- amorphous SiO2 with 4.1 OH/nm², reaction O-[C3H9Si]* + HfCp(OMe)3 → O-Hf(C5H5)(OMe)2* + [C3H9Si]OMe (HfCp(OMe)3 = (cyclopentadienyl)trimethoxohafnium) at a full inhibitor layer of (dimethylamino)trimethylsilane (bound by SiMe3(NMe2) + H* → SiC3H9* + C2H7N; 2.8 per nm²), 1.45 nm² periodic slab model: HSE06-D3(BJ)//r2SCAN+rVV10 (remark: not checked against measurements; one patch of a glass that a learned potential made; the slab has a lower form) TS energy relative to separated reactants 0.95 eV, transition-state energy relative to the adsorbed state 1.72 eV, energy change of reaction from isolated reactants to adsorbed products -0.20 eV, reaction energy between isolated reactants and isolated products -0.01 eV